1. copper (space group Fm3̄m), interstitial-interstitial B–O complex, 3.86 Å pair in a 108-site cell, first shells of 6 Cu for B and 6 Cu for O, 1 host atom common to both: RPBE on rescaled r2SCAN geometries (remark: not checked against measurements; the lone B has another site of nearly the same energy) binding energy (positive if they attract) 0.125 eV
2. 1H-MoS₂ monolayer, free-standing, with two side-by-side S vacancies in the upper S plane and one Al atom: rev-vdW-DF2 on r2SCAN+rVV10 geometries (remark: the same calculation in r2SCAN+rVV10 missed its lab check) binding energy (at its deepest site, against the free atom, positive if bound) 2.68 eV, energy relative to the free atom (at the transition state for passing through) 0.20 eV, energy relative to an adatom on the pristine sheet (at its deepest site) -1.18 eV, energy relative to an adatom on the pristine sheet (at the transition state for passing through) 1.69 eV
3. Cd adatom on pristine freestanding monolayer h-BN: r2SCAN+rVV10 (remark: this method missed its lab check) binding energy (at its deepest site, against the free atom, positive if bound) 0.17 eV, energy relative to the free atom (at the transition state for passing through) 10.39 eV, energy relative to bulk Cd (at its deepest site) 1.15 eV, energy relative to bulk Cd (at the transition state for passing through) 11.72 eV
4. one Ir atom on free-standing monolayer 1H-MoS₂ with one S vacancy in the top face, under 4% biaxial tensile strain: RPBE on r2SCAN+rVV10 geometries (remark: the same calculation in r2SCAN+rVV10 missed its lab check) binding energy (at its deepest site, against the free atom, positive if bound) 4.94 eV, energy relative to the free atom (at the transition state for passing through) -2.33 eV, energy relative to an adatom on the pristine sheet (at its deepest site) -2.23 eV, energy relative to an adatom on the pristine sheet (at the transition state for passing through) 0.38 eV
5. single Ru atom on freestanding pristine hexagonal bilayer SiO₂: r2SCAN+rVV10 (remark: this method missed its lab check) binding energy (at its deepest site, against the free atom, positive if bound) 0.34 eV, energy relative to the free atom (at the transition state for passing through) -0.04 eV, energy relative to bulk Ru (at its deepest site) 6.33 eV, energy relative to bulk Ru (at the transition state for passing through) 6.63 eV
6. single Pb atom on freestanding pristine monolayer 1T-HfS₂: HSE06+rVV10 on r2SCAN+rVV10 geometries (remark: the same calculation in r2SCAN+rVV10 missed its lab check) binding energy (at its deepest site, against the free atom, positive if bound) 1.81 eV
7. Nb single atom + V_Se(top) in free-standing 1T-HfSe₂ monolayer: HSE06+rVV10 on r2SCAN+rVV10 geometries (remark: the same calculation in r2SCAN+rVV10 missed its lab check) binding energy (at its deepest site, against the free atom, positive if bound) 4.86 eV
8. aluminium (space group Fm3̄m), pair of substitutional manganese (replacing aluminum) and interstitial hydrogen atoms, 108-site cell, d_pair = 4.36 Å, 1 host neighbor in common, CN(H–Al) = 4: r²SCAN (remark: not checked against measurements) binding energy (positive if they attract) -0.004 eV
9. one Cr atom on free-standing monolayer 1T-PtSe2 with one Se vacancy in the upper face: HSE06+rVV10 on r2SCAN+rVV10 geometries (remark: the same calculation in r2SCAN+rVV10 missed its lab check; a lower state that displaces an atom of the sheet isn't counted) binding energy (at its deepest site, against the free atom, positive if bound) 3.44 eV, energy relative to an adatom on the pristine sheet (at its deepest site) -1.92 eV
10. isolated Rh atom on free-standing monolayer 1H-MoS₂ containing a tilt grain boundary of misorientation angle 21.8° made of 5- and 7-membered rings with Mo-Mo homoelemental bonds: RPBE on r2SCAN+rVV10 geometries (remark: the same calculation in r2SCAN+rVV10 missed its lab check) binding energy (at its deepest site, against the free atom, positive if bound) 4.14 eV, energy relative to the free atom (at the transition state for passing through) -2.54 eV, energy relative to an adatom on the pristine sheet (at its deepest site) -1.79 eV, energy relative to an adatom on the pristine sheet (at the transition state for passing through) -0.19 eV
11. Al single atom on free-standing 1L h-BN with a four-atom vacancy cluster (one N plus three neighbours) whose 6 rim atoms are substituted by O: HSE06+rVV10 on r2SCAN+rVV10 geometries (remark: the same calculation in r2SCAN+rVV10 missed its lab check) binding energy (at its deepest site, against the free atom, positive if bound) 0.43 eV, energy relative to the free atom (at the transition state for passing through) 0.03 eV, energy relative to an adatom on the pristine sheet (at its deepest site) -0.10 eV, energy relative to an adatom on the pristine sheet (at the transition state for passing through) 0.35 eV
12. one Pt atom on free-standing monolayer 1H-MoS2 with a vacancy of one Mo and all its six S neighbours: rev-vdW-DF2 on r2SCAN+rVV10 geometries (remark: the same calculation in r2SCAN+rVV10 missed its lab check; the empty opening is metastable) binding energy (at its deepest site, against the free atom, positive if bound) 8.06 eV, energy relative to an adatom on the pristine sheet (at its deepest site) -4.98 eV
13. one Li atom on free-standing graphene with a six-atom hole (one ring) whose 6 rim atoms are replaced by N: rev-vdW-DF2 on r2SCAN+rVV10 geometries (remark: the same calculation in r2SCAN+rVV10 missed its lab check) binding energy (at its deepest site, against the free atom, positive if bound) 4.63 eV, energy relative to an adatom on the pristine sheet (at its deepest site) -3.32 eV
14. single Pb atom on unsupported 1H-phase WS₂ monolayer with a pore left by removing one W and its full shell of six S: rev-vdW-DF2 on r2SCAN+rVV10 geometries (remark: the same calculation in r2SCAN+rVV10 missed its lab check; the empty opening is metastable) binding energy (at its deepest site, against the free atom, positive if bound) 6.98 eV, energy relative to an adatom on the pristine sheet (at its deepest site) -5.99 eV
15. one Na atom on free-standing monolayer h-BN with a four-atom hole (one N and its three neighbours) whose 6 rim atoms are replaced by O: r2SCAN+rVV10 (remark: this method missed its lab check) binding energy (at its deepest site, against the free atom, positive if bound) 0.88 eV, energy relative to bulk Na (at its deepest site) 0.25 eV, energy relative to an adatom on the pristine sheet (at its deepest site) -0.74 eV
16. single In atom on Se-deficient freestanding monolayer 1H-MoSe₂, one Se atom removed from the top surface: rev-vdW-DF2 on r2SCAN+rVV10 geometries (remark: the same calculation in r2SCAN+rVV10 missed its lab check) binding energy (at its deepest site, against the free atom, positive if bound) 2.37 eV, energy relative to the free atom (at the transition state for passing through) 3.13 eV, energy relative to an adatom on the pristine sheet (at its deepest site) -1.31 eV, energy relative to an adatom on the pristine sheet (at the transition state for passing through) 4.20 eV